First-principles data

Task: estimate the r2SCAN meta-GGA result for a (11-20) thin film of NiSn (ca. 14 Å thick).
Answer: electronic density of states near the Fermi level (within about 0.2 eV) 0.523 states/eV per atom

Q: What does r2SCAN meta-GGA give for an arsenic dopant on a scandium site in wolframite-type scandium orthotantalate (site fraction 1/4)?
A: The a is 4.840 Å, the lattice constant b is 5.664 Å, the lattice parameter c is 5.160 Å, the mean dopant-site bond length (CN = 6) is 2.149 Å and the change in cell volume per atom is 1.136 %.

Q: What does GGA-PBEsol give for a bismuth dopant on a magnesium site in cubic ordered Mg₀.₇₅Hg₀.₂₅S (space group P-43m) (site fraction 1/12)?
A: The energy of substitution is 3.98 eV.

Q: What does HSE06 hybrid DFT give for rhombohedral Ca₂Pd₃Ga (space group R-3m)?
A: The bulk modulus B is 87 GPa.

Task: estimate the GGA-PBEsol result for the (110) surface of Ni3Fe (space group P4/mmm) (5.2 Å film).
Answer: calculated bandgap energy 0.00 eV

Task: estimate the PBEsol+DMFT result for S substituting for F (site 1 of 3) in CaTiF5 (space group C2/c) (1 in 20).
Answer: max. long-lived d moment (PM state) 0.982 Bohr magnetons and instantaneous d-shell moment (maximum over sites) 1.220 Bohr magnetons

Task: estimate the HSE06 hybrid DFT result for orthorhombic MgScZn₃(001) (space group Cmcm) (8.7-Å-thick slab) (remark: doubtful: it includes the strain energy of another functional's geometry).
Answer: surface energy σ 1.29 J m⁻²

Task: estimate the SevenNet-l3i5 (machine-learned potential) result for triclinic Ir₄P₅N₃ (space group P1).
Answer: Hill-averaged shear modulus GH 51.70 GPa, aggregate Young's modulus Y (VRH) 138.9 GPa, highest zone-center phonon frequency of the computed cell 558.8 cm⁻¹, mixing energy relative to IrN₂ and IrP₂ in the P21/c structure 131.1 meV atom⁻¹, Voigt-Reuss-Hill Poisson ratio ν_VRH 0.343 and longitudinal sound velocity vl (polycrystalline) 4.644 km s⁻¹